Calculated properties

Ga7Pt3 (Im-3m), Ge_{Ga} (4-fold site), 1 of 28 replaced
functional: DFT (PBEsol)
electronic DOS in a window of about ±0.4 eV centered on the Fermi energy: 0.226 states/eV per atom

Ni2Fe3 (P4/mmm), Co_{Fe} (site 3 of 4), 16.7% Co substitution
functional: DFT (PBEsol)
electronic DOS in a window of about ±0.4 eV centered on the Fermi energy: 0.959 states/eV per atom
degree of spin polarisation around E_F: -28.32 %
total magnetic moment per cell: 16.36 μB
maximum site-projected spin moment: 2.504 μB

AlB2-type magnesium diboride, Cd_{Mg}, 1 of 8 replaced
functional: r2SCAN meta-GGA
remark: doubtful: it includes the strain energy of another functional's geometry
energy of substitution: 2.16 eV

(11-20) ZnMgO2 surface (P3m1), 6.5 Å thick film
functional: DFT (PBEsol)
electron affinity χ: 3.59 eV

radium (Ra), (110) thin film, ~11 Å thick, outermost Ra replaced by Hf
functional: r2SCAN meta-GGA
E_vac − E_F: 3.53 eV

α-cristobalite SiO2 (P41212), (001) surface, 12.4 Å film
functional: r2SCAN meta-GGA
calculated bandgap: 4.31 eV
measured: bulk SiO2 (phase not stated): band gap 9.0 eV (300 K)

MoP (P-6m2), (11-20) surface, 11.2 Å film
functional: DFT (PBE)
remark: doubtful: it includes the strain energy of another functional's geometry
surface energy per unit area: 2.45 J/m^2

CdTeMoO6 (P-42_1m), freestanding sheet, 2 layers thick
functional: optB88-vdW
electron effective mass m*: 1.10 m_e

(0001) hcp palladium surface (P6_3/mmc), 6.8 Å thick film
functional: PW91
surface energy per unit area: 1.37 J/m^2
measured: Pd (fcc, Fm-3m): mean surface energy 2.1 J/m²

TiGeO4 (Cmmm)
functional: rigid-ion Morse (force field)
bulk modulus: 253 GPa

MoSSe (P6_3mc), freestanding sheet, layer count 1
functional: DFT-LDA
remark: doubtful
electron affinity χ: 3.65 eV

In2SeS (R3m), sheet, 2 layers
functional: PBE+D3(BJ)
cleavage energy E_cl: 0.30 J/m^2

Zn5CdO6 (P3m1), N_{O} (site 4 of 6), 1 of 18 replaced
functional: DFT (PBE)
remark: doubtful
total magnetic moment per cell: 0.169 μB
maximum site-projected spin moment: 0.051 μB

Al3Pt4Ge (R3)
functional: DFT (PBEsol)
atomic volume: 14.7 A^3/atom

MoTe2 (P21/m), In substituting for Mo (site 1 of 2), 12.5% In
functional: PBE+D3(BJ)
electronic DOS in a window of about ±0.4 eV centered on the Fermi energy: 0.414 states/eV per atom

CuInPI (I212121)
functional: DFT-LDA
calculated occupied-unoccupied gap: 0.158 eV